Simulation summary

When La on Pd's site in Pd2Si (space group P-62m) (the lowest of the inequivalent sites, rich limits set by the pure elements or spontaneous vacancies, ignoring other compounds) is calculated with r²SCAN (remark: not checked against measurements), the heat of solution of bulk lanthanum at the Pd-rich limit is 0.20 eV and the heat of solution of bulk lanthanum at the Si-rich limit is -0.84 eV.

When Ag substituting for Si at the Lomer dislocation in Si (space group No. 227) (Burgers vector 1/2⟨110⟩, line along ⟨110⟩, glide plane (001), core structure: 5/7 ring, one defect per 15.4 Å of line) is calculated with dielectric-dependent r2SCAN hybrid on r2SCAN geometries (remark: the same calculation in r2SCAN missed its lab check; may be much too strong, as the cell's other dislocations add to the shear; the crystal between the cell's cores is strongly sheared), the dislocation binding energy with the Fermi level at the middle of the band gap, positive if attractive, defect charge 0 in the bulk and -1 at the dislocation core is 1.35 eV.

When C_S in free-standing monolayer 2H-MoS2 under 4% biaxial tensile strain is calculated with HSE (remark: such sites, shapes and spins missed their lab check), the total spin magnetization for charge state 0 is 0.0 μ_B, the nearest-neighbour C–S distance in charge state 0 is 2.06 Å, the QB(C) at q = 0 is -0.87 e, the total spin magnetization for charge state -1 is 1 μ_B, the nearest-neighbour C–Mo distance in charge state -1 is 2.05 Å and the QB(C) at q = -1 is -0.94 e.

We ran r2SCAN molecular dynamics on the recoil ejection of Hf(OH) from the surface of amorphous HfO2, OH-terminated at 6.7 per nm² (Hf(OH) launched outward along the surface normal with 21.96 eV, all its atoms at one velocity, 5 Hf-O surface bonds, Hf 3.64 Å below the highest atom, 1.19 nm² cell at 0 K, single run, the outgoing fragment being the kicked atoms with any ligands still hanging on, minus any that broke away) (remark: may be off, as the trajectory didn't conserve energy well; a learned potential made the glass) and found that its force pulling the departing fragment back at t = 102.57 fs is 2.06 eV/Å, its force pulling the departing fragment back at t = 124.96 fs is 1.42 eV/Å, its force pulling the departing fragment back at t = 147.2 fs is 0.48 eV/Å, its force pulling the departing fragment back at t = 171.47 fs is 1.98 eV/Å, its force pulling the departing fragment back at t = 198.63 fs is 1.16 eV/Å and its force pulling the departing fragment back at t = 227.11 fs is 1.14 eV/Å.

We ran harmonic transition-state theory on r2SCAN+rVV10//rev-vdW-DF2 on the reaction acac* + O* → CH3C(O)CHC(CH2)O* + OH* on Ir(100) (acac: acetylacetonate) (remark: the same calculation in rev-vdW-DF2 missed its lab check on barriers) and found that its log10 of the forward reaction rate per site in s⁻¹ at unit coverages and 200 °C is 3.6, its log10 of the forward reaction rate per site in s⁻¹ at unit coverages and 300 °C is 5.1, its log10 of the forward reaction rate per site in s⁻¹ at unit coverages and 400 °C is 6.2 and its log10 of the reverse rate constant in s⁻¹ at 300 °C, per site at unit coverages is -0.7.

When ZnCu (space group No. 221) (fully relaxed (112)[-1-11] shear deformation) is calculated with r²SCAN (remark: this method missed its lab check; so low a stress is rough, and there may be a later peak), the ideal shear strength (ISS) taken as the first peak in true stress is 0.61 GPa and the theoretical strength as a fraction of the shear modulus (τth/μ) is 0.051.

We ran r²SCAN on a Ga atom (neighbours O at 1.81, 1.82, 1.84 and 1.92 Å; nearest metal Ga at 2.95 Å; 2.69 Å from the defect) at an O vacancy with two H 3.8 and 4.0 Å away (charge +1; as unbonded H and H on metal; the missing O was bonded to 3 Ga; the metals nearest to the vacant site are Ga at 1.7 Å, Ga at 2.1 Å, Ga at 2.5 Å, Ga at 3.0 Å and Ga at 3.4 Å) in amorphous Ga-Zn oxide (Ga:Zn = 5:1) (remark: a learned potential made the glass; this method's Ga and In couplings were 30 to 70% too small in two measured radicals; the isotropic part lacks core polarization; this form is never the stable one in HSE06) and found that its isotropic ⁶⁹Ga hyperfine interaction A_iso is -33.8 MHz, its principal value of A(⁶⁹Ga) with the smallest magnitude is -32.9 MHz, its principal ⁶⁹Ga HFCC (middle in magnitude) is -33.9 MHz and its largest-magnitude ⁶⁹Ga A-tensor principal component is -34.4 MHz.

We ran harmonic transition-state theory on rev-vdW-DF2 on the step in which adsorbed RuCl2(CO)3 and adsorbed Zn react to give adsorbed RuCl(CO)3 and adsorbed ZnCl on Ru(0001) (remark: this method missed its lab check on barriers; a ligand is bound by another atom than usual; only an estimate, as no saddle converged) and found that its log10 of the reverse rate constant in s⁻¹ at 300 °C, per site at unit coverages is 7.1.

We ran transition-state theory on r2SCAN+rVV10 on the reaction AsH2C(CH3)3(g) → AsHC(CH3)3* + H* (dissociative adsorption; AsHC(CH3)3 goes to the Ga atom and H to the Sb atom) at two bonded surface atoms (bare Ga and bare Sb) on clean (110)-oriented GaSb surface (1.58 nm² surface cell) (remark: this method missed its lab check on barriers) and found that its log10 k_ads→TS (k in s⁻¹) at 400 °C is 4.0, its log10 k_ads→TS (k in s⁻¹) at 550 °C is 5.7 and its log10 k_ads→TS (k in s⁻¹) at 700 °C is 6.8.

When the reaction Al(CH3)3Cl* → Al(CH3)3* + Cl* on Rh(100) is calculated with rev-vdW-DF2 (remark: this method puts whole depositions too far uphill), the reaction energy relative to isolated adsorbed species, without coadsorbate interactions is -1.46 eV.

When an O atom (neighbours Zn at 2.00 Å (which has 4 O), In at 2.11 Å (5 O), In at 2.17 Å (5 O), In at 2.26 Å (4 O); 2.55 Å from the defect) at an O vacancy with one H 2.4 Å away (charge 0; as H on metal; the missing O was bonded to 2 In and 2 Zn; the metals nearest to the vacant site are In at 1.8 Å, In at 2.0 Å, In at 2.5 Å, Zn at 2.5 Å and Zn at 2.8 Å) in amorphous indium gallium zinc oxide with an atomic ratio of In:Ga:Zn = 5:1:6 is calculated with HSE06 on r2SCAN geometries (remark: a learned potential made the glass; it may ionize in a larger cell; this form is never the stable one in HSE06), the s-like net spin within the atom's PAW radius is 0.005 electrons and the p contribution to the atom's net spin in its projector augmented-wave (PAW) sphere is 0.042 electrons.

We ran rev-vdW-DF2 on TiCpCl3 adsorbed on Al-terminated γ-TiAl(110) precovered with 6.6 H per nm² (surface cell area 1.37 nm²) (remark: this method missed its lab check on clean surfaces; the layer rearranges into a lower form than its reference) and found that its surface binding energy of the adsorbate, Eb (negative if bound) is -1.76 eV.

We ran rev-vdW-DF2 on the surface reaction Al(CH3CH(CH2)CH3)2F(ads) → Al(CH3CH(CH2)CH3)2(ads) + F(ads) on Ni2Al3(10-11) with Al termination (remark: this method puts whole depositions too far uphill) and found that its reaction energy relative to isolated adsorbed species, without coadsorbate interactions is 0.16 eV.

We ran optB88-vdW on rev-vdW-DF2 geometries on an ordered monolayer of the alcohol C12H26O (R-OH → RO* + H*, R = dodecyl, H* on a surface anion) on clean MgO(100) surface (molecular coverage 4.55 nm⁻², 2 per periodic cell) (remark: not checked against measurements; protons moved, so the layer isn't quite the equation's product) and found that its per-molecule reaction energy ΔEr (from the uncoated surface and gaseous reactant, ΔEr < 0 favorable) is -2.19 eV.

We ran PBEsol ΔSCF on r2SCAN+rVV10 geometries on a Cl atom (in BCl2; bonded to B, and to Si of the surface) of reacted BCl3 (split into BCl2 (on C and Si) and Cl (on Si)) on adsorbate-free 4H-SiC(11-20) surface (coverage = 0.93/nm2) (remark: not checked against measurements; other products may be lower) and found that its Cl 2p3/2 core-level shift (CLS) from the line of Cl bound to B in gas-phase BCl3 is -0.65 eV.

We ran r2SCAN+rVV10 on the etch step *PH2 + *PH → *P + PH3(g) (PH3 forming from PH2 and a neighbouring PH; once the site has reacted with 3 HCl) on bare InP(110) (1.47 nm² cell) (remark: the reference surface relaxed to a lower form; the saddle covers only a later part of the step) and found that its P-H separation at the saddle point (bond formed in the reaction) is 1.73 Å, its r(P-H) at the TS, bond broken is 1.73 Å, its r‡(P-In), shorter of two cleaved bonds is 2.57 Å, its r‡(P-In), longer of two cleaved bonds is 4.66 Å and its lower bound on the imaginary frequency of the transition state is 748 cm^-1.

We ran ωB97M-V/SMD//B3LYP-D4 on the first transition structure in the reaction where the OH⁻ anion cleaves the Si–N bond of Si(NH2)3–NH2 (a molecular model of silicon nitride) in water (6 further explicit waters, etchant at 1 mol/L, associative path; at this point: Si-O forms) and found that its Si–N(leaving group) Wiberg bond index is 0.72, its IAO charge on the central Si atom is 1.72 e, its partial charge on the leaving nitrogen from intrinsic atomic orbital analysis is -1.01 e and its WBI of the forming Si–O bond is 0.15.

When an O atom (bonded to 2 In and 1 Ga; 2.93 Å from the defect) at an O vacancy with two H 3.5 and 4.1 Å away (charge 0; as two H on metals; the missing O was bonded to 1 In and 2 Ga; the metals nearest to the vacant site are Ga at 2.0 Å, In at 2.0 Å, Ga at 2.3 Å, In at 3.0 Å and In at 3.5 Å) in a-InGaO (In:Ga = 1:2) is calculated with LAK on r2SCAN geometries (remark: such values missed their lab check; a learned potential made the glass), the oxygen-17 quadrupolar coupling C_Q is 5.96 MHz.

We ran r2SCAN + Landauer transport on Si at the Σ3 (112)[1-10] twin (coherent, symmetric tilt) in bcc W (on W sites, solute coverage 1.36 atoms/nm²) (remark: this method missed its lab check on pure metals' clean boundaries; the functionals differ widely on the added resistance; may not be converged) and found that its ΔγGB (specific resistance change from the clean GB) is 0.185 fΩ m², its AR is 1.18 fΩ m², its average electron reflection coefficient is 49.7 % and its area-normalised Landauer conductance, G/A is 0.4213 ×10¹⁵ S/m².

When polar orthorhombic (Pca21) Hf0.5Zr0.5O2 with Ge on 3.12% of the cation sites and Ti on 3.12% of the cation sites (stress-free, one quasi-random Hf15Zr15GeTiO64 cell, lowest unconstrained path found for polarization reversal in 32 formula units) is calculated with r2SCAN+rVV10 (remark: the saddle is unconfirmed), the average volume per cation in the transition-state structure is 33.49 Å³ and the calculated band gap Eg (at the transition state) is 3.70 eV.

We ran optB88-vdW//rev-vdW-DF2 on the reaction Ti(N(CH3)2)4(g) + 2 SiHCl3(g) → TiSi2(s) + 4 HCN(g) + 4 CH4(g) + 6 HCl(g) (remark: this method missed its lab check, putting depositions too far uphill) and found that its reaction energy (electronic) is 10.23 eV, its free energy of reaction, ΔGr, at 200 °C and a partial pressure of 1 bar for each gas is 1.89 eV, its free energy of reaction, ΔGr, at 300 °C and a partial pressure of 1 bar for each gas is 0.37 eV and its free energy of reaction, ΔGr, at 400 °C and a partial pressure of 1 bar for each gas is -1.15 eV.

When Al–Me-amd bond scission in Al(Me-amd)(C2H5)* to Al(C2H5)* + Me-amd* on the Al/Ru-terminated RuAl(110) slab (Me-amd: N,N'-dimethylacetamidinate) is calculated with RPBE//rev-vdW-DF2, the intrinsic activation energy of the surface step, from the adsorbed reactant is 0.64 eV.

We ran r²SCAN on Sn on P's site in zinc-blende GaP (space group F-43m) (in its lowest form at each charge) (remark: not checked against measurements) and found that its relaxation volume ΔV_rel of the 0 charge state is 15.6 Å³, its strain derivative of the formation energy in charge state 0 under tensile biaxial strain in the (001) plane is -98 meV/%, its rate of change of the formation energy with uniaxial-stress tensile strain along [110], q = 0, lowest value over orientations is -70 meV/% and its highest slope of formation energy vs. tensile strain among defect orientations, uniaxial stress along [110], charge 0 is -26 meV/%.

We ran detailed balance with unit sticking on rev-vdW-DF2 on SiCl3F on the mixed cobalt/silicon-terminated CoSi2 (110) surface (remark: this method missed its lab check on binding energies) and found that its log10 of the desorption rate constant in s⁻¹ at 200 °C is 12.4, its log10 of the desorption rate constant in s⁻¹ at 300 °C is 12.9 and its log10 of the desorption rate constant in s⁻¹ at 400 °C is 13.3.

When a Si atom (bonded to 4 C at 1.88 to 1.94 Å; 3.4 Å from the defect's centre; 3.7 Å into the 4H-SiC from the interface) at interstitial H (charge +1; 3.3 Å into the 4H-SiC from the interface) in a stack of nitrided SiO2 on 4H-SiC(11-20) is calculated with HSE06 ΔSCF (remark: atoms' shifts narrowly missed their lab check; one small model of the interface; the frozen core made Si's shifts 12% too large in test molecules), the Si 2p core-level shift (CLS) referenced to the average binding energy inside the 4H-SiC with the defect absent is 0.67 eV.

We ran RPBE on Ta at the coincidence interface of Ir(111) with β-Si3N4(0001) (one solute atom per 1.60 nm², matched at 25:3 surface cells, rotated by 30°, Si3N4 strained by 3.2% and 3.2%) (remark: the same calculation in r2SCAN missed its lab check; an idealized interface, with no sites tried inside the Si3N4; the fracture surfaces are metastable; includes a transfer of charge that parted faces wouldn't have) and found that its Rice-Wang change in cleavage work per impurity atom (negative when embrittling), impurity left on the Si3N4 side of the cleaved interface is 3.39 eV.

We ran r2SCAN ΔSCF on r2SCAN+rVV10 geometries on a Cl atom (bonded to Hf; accepting an H bond from O; one of 2 alike) of intact adsorbed HfCl4 on α-Al2O3(0001) after hydroxylation, with 5.1 OH/nm² in terminal and 5.1 OH/nm² in bridging positions (coverage = 0.73/nm2) (remark: its lab check passed, but had no case like this; a bond of the surface opens) and found that its binding energy Eb of the chlorine 2p3/2 level with respect to the vacuum level of the surface without adsorbates (calibrated to one measured line) is 204.87 eV.

When wet-etch cleavage of the Si-C bond of SiF3-CH2F by F⁻ in water (cluster stand-in for an as-deposited or plasma-exposed low-k film) (extra explicit waters: 3, etchant: 1 M, mechanism: associative) is calculated with DLPNO-CCSD(T)/CBS//B3LYP-D4 plus ωB97M-V/SMD solvation (remark: this method missed its lab check), the Gibbs free energy at 25 °C of adduct intermediate Int1 referenced to the infinitely separated reactants is -34.4 kJ/mol, the ΔG_TS2 relative to the free reactants (Si-O bond forming, T = 25 °C) is -13.5 kJ/mol, the ΔG(IM2) relative to isolated reactants (adduct, T = 25 °C) is -18.0 kJ/mol, the G_rel(TS3) referenced to separated reactants, Si-C bond cleavage plus H transfer, 25 °C is 94.8 kJ/mol and the ΔG of the product complex vs. separated reactants (25 °C) is -142.7 kJ/mol.

We ran HSE06 on r2SCAN geometries on a Ga atom (bonded to 5 O; 3.43 Å from the defect) at an O vacancy holding one H (charge +1; as H on metal; the missing O was bonded to 2 In and 2 Ga; nearest metals Ga at 2.1 Å, In at 2.2 Å, Ga at 2.4 Å, In at 2.9 Å and In at 3.4 Å) in a-InGaO (In:Ga = 1:1) (remark: such values missed their lab check; a learned potential made the glass; the structure isn't a minimum in HSE06) and found that its quadrupole interaction constant C_Q of the ⁷¹Ga nucleus is 7.6 MHz.

When Pb-site Er in TiZrPb2O6 (space group No. 160) (Wyckoff 3a site, 9-fold coordinated by O, mean neighbour distance 2.77 Å) is calculated with HSE (remark: a further charge may be stable; this method missed its lab check), the most positive stable charge is 1 e and the lower limit of the stable charge states is 0.00 e.

We ran r2SCAN on r2SCAN+rVV10 geometries on the adsorbed product of the step O-H* + O-GaEt2* → (O)2GaEt* + C2H6 (earlier: GaEt3 binds at O-H and loses Et as C2H6) on hydroxylated rutile SnO2(110) (OH_t 4.7 nm⁻², OH_br 4.7 nm⁻²) (coverage = 0.78/nm2) (remark: the product may have lower forms) and found that its vacuum level with the adsorbate relative to that of the adsorbate-free surface is -0.27 eV.

We ran r2SCAN+rVV10//rev-vdW-DF2 on the dissociation of adsorbed SiH3Cl into adsorbed SiH3 and Cl on the Br-covered, Si-terminated TaSi2(10-12) surface (7.9 Br nm⁻²) (surface cell area 1.53 nm²) (remark: the same calculation in rev-vdW-DF2 missed its lab check on clean surfaces' barriers; the layer has a lower arrangement that the search missed; the surface itself rearranges; the layer rearranges into a higher form than its reference, and a lower one may exist; may include a further rebuilding of the surface; it binds differently on the clean surface) and found that its ΔEa,app (covered − clean), with gas-phase reference states is 2.52 eV.